{"compound": "Sc–O bond cleavage in Sc(OH)2(H2O)-OSc(OH)2(H2O) (a cluster model of Sc2O3) by F⁻ in aqueous solution", "system": "with 3 extra explicit water molecules and 1 M etchant, route where the new group first attaches to the metal", "method": "LC-ωPBE-D3(BJ)/SMD//B3LYP-D4", "remark": "this method missed its lab check; the change with temperature is unreliable; the metal has fewer neighbors than in many solids, so may react far more easily than its film; the metal may hold too few waters; ωB97M-V's barriers on metals are below measured ones; forms with a further bridge, which can be much lower, were left out", "per-bond log10 TST rate (rate in s⁻¹) for 1 M etchant at T = 80 °C": 8.5}
{"compound": "the reaction Ru(acac)2(CO)2* + O* → Ru(acac)(CO)2* + CH3C(O)2CHC(CH3)O* on Ru(10-15) precovered with 5.9 O per nm²", "system": "1.69 nm² cell, acac: acetylacetonate", "method": "RPBE//rev-vdW-DF2", "remark": "the barrier may be too high, as the path starts above the reactants' lowest state; the saddle has no imaginary mode on a rigid slab; the layer rearranges into a higher form than its reference, and a lower one may exist; the search may have missed a lower arrangement of the layer; the clean surface was searched harder than the layer; DFT didn't follow the whole path; the clean surface's cell may differ in width; the clean surface's value is doubtful; it binds differently on the clean surface", "change in transition-state energy from the clean surface, with both energies relative to the gas [eV]": 3.24}
{"compound": "amorphous InGaO_x (In/Ga = 1/5)", "system": "Ga atom (bonded to 5 O; 3.55 Å from the defect) at an O vacancy holding one H (charge -1; as H on metal; the missing O was bonded to 3 Ga; nearest metals Ga at 1.4 Å, Ga at 1.9 Å, Ga at 2.0 Å, Ga at 3.2 Å and Ga at 3.5 Å)", "method": "LAK on r²SCAN geometries", "remark": "such values missed their lab check; a learned potential made the glass; metals trap two of the electrons, and in HSE06 such forms are almost never as stable as charge +1", "⁷¹Ga quadrupole coupling C_Q (eQV_zz/h) [MHz]": -22.5}
{"compound": "amorphous Ga-Zn oxide (Ga:Zn = 1:2)", "system": "O atom (bonded to 1 Ga and 3 Zn; 3.27 Å from the defect) at interstitial H (charge -1; as a hydroxyl; nearest metals Zn at 2.2 Å, Zn at 2.4 Å, Zn at 2.5 Å, Zn at 2.6 Å and Zn at 2.7 Å)", "method": "r2SCAN", "remark": "not checked against measurements; a learned potential made the glass; metals trap two of the electrons, and in HSE06 such forms are almost never as stable as charge +1; includes a lasting rearrangement of the glass; without the cell's charged background, about 0.2 eV higher per unit of positive charge; with the core hole its sign may differ", "initial-state O 1s core-level shift (CLS) from the mean O binding energy in the defect-free film [eV]": 0.15, "O 1s binding energy shift in the initial-state approximation, relative to the same atom without the defect [eV]": -0.29}
{"compound": "bare (110)-oriented tantalum surface", "system": "Cl atom (in Cl3W; bonded to W, and to 3 Ta of the surface; one of 3 alike) of the adsorbed product of the step WCl4* → WCl3* + Cl* (earlier: WCl5 dissociates at its bond to Cl), adsorbate coverage of 0.81 per nm²", "method": "PBEsol ΔSCF on r²SCAN+rVV10 geometries", "remark": "not checked against measurements; the product may have lower forms", "Cl 2p3/2 binding energy shift relative to Cl bonded to H in gas-phase HCl (work function of the adsorbate-free surface added) [eV]": -2.37}
{"compound": "monoclinic HfO2(001) after amination, with bridge-bonded NH2 at 3.8 nm⁻² and bridge-bonded OH at 3.8 nm⁻²", "system": "C atom (in CO2; bonded to 2 O, and to N of the surface) of reacted CO2 (turned into CH2NO2 (with NH2 from the slab, on Hf)), adsorbate coverage of 0.95 per nm²", "method": "r²SCAN ΔSCF on r²SCAN+rVV10 geometries", "remark": "not checked against measurements; the surface is metastable, as it has a lower form; other products may be lower", "C 1s XPS shift due to initial-state effects, relative to C with 2 bonded O neighbors in CO2 vapor [eV]": -0.63}
{"compound": "bare (110)-oriented molybdenum surface", "system": "S atom (bonded to C, and to 2 Mo of the surface) of intact adsorbed COS, adsorbate coverage of 0.89 per nm²", "method": "RPBE ΔSCF on r²SCAN+rVV10 geometries", "remark": "not checked against measurements; partly dissociated, with a bond stretched by over 18%; at best metastable, as a reacted form is lower", "S 2p3/2 binding energy shift relative to S bonded to C in gas-phase COS (work function of the adsorbate-free surface added) [eV]": -4.14}
{"compound": "isolated Ge atom adsorbed on diamond(111) capped by a full monolayer of H, one per top C atom", "method": "transition-state theory on HSE06//r²SCAN+rVV10 with r²SCAN+rVV10's prefactor", "remark": "the same calculation in r2SCAN+rVV10 missed its lab check on barriers; only a scale, as the barrier is under 3 kT", "single-path hopping rate in the most favourable direction at 25 °C [s⁻¹]": 2.5e+11, "single-path hopping rate in the most favourable direction at 100 °C [s⁻¹]": 3.4e+11, "single-path hopping rate in the most favourable direction at 250 °C [s⁻¹]": 4.9e+11, "single-path hopping rate in the most favourable direction at 400 °C [s⁻¹]": 6e+11}
{"compound": "Cr at the Σ5 (210)[001] symmetric tilt grain boundary in fcc Rh", "system": "one solute atom per 0.81 nm²", "method": "PBEsol", "remark": "only its sign in r2SCAN was checked against measurements", "Rice-Wang change in work of separation per solute atom, solute at its most stable site on either fracture surface (negative if embrittling) [eV]": 0.11}
{"compound": "monoclinic ZrO2(-111) hydroxylated to 4.5 bridged OH groups/nm²", "system": "surface O atom (bonded to 2 H and Zr; donating an H bond to O; 0.5 Å above the adsorbate-free surface's top heavy atom) beside reacted 2,2,6,6-tetramethyl-3,5-heptanedione (enol) (split into C11H19O2 (on Zr) and H (on O)), adsorbate coverage of 0.56 per nm²", "method": "HSE06 ΔSCF on r²SCAN+rVV10 geometries", "remark": "its lab check passed, but had no case like this; other products may be lower", "O 1s BE (vs. E_vac of the adsorbate-free surface, one-point calibration to experiment) [eV]": 538.55, "O 1s core-level shift with respect to the substrate line [eV]": 3.92}
{"compound": "rhombohedral Bi2Te3", "space_group": "R-3m", "system": "substitutional Fe impurity at the Bi site", "method": "r²SCAN+rVV10 with HSE06 band edges", "remark": "not converged with the cell's size; spin-orbit coupling matters here, and is left out; less sure for a partly filled d or f shell; this method missed its lab check", "(0/1−) defect level above the top of the valence band [eV]": 0.41, "(0/1−) defect level below the bottom of the conduction band [eV]": 0.43}
{"compound": "bulk InF3", "space_group": "R-3c", "system": "etch reaction InF3(s) + 3 CF3COOH(g) → In(CF3COO)3(g) + 3 HF(g)", "method": "HSE06-D3(BJ)//r²SCAN+rVV10", "remark": "only r2SCAN+rVV10 has a lab check's verdict", "energy of the overall reaction per atom removed [eV]": 2.06}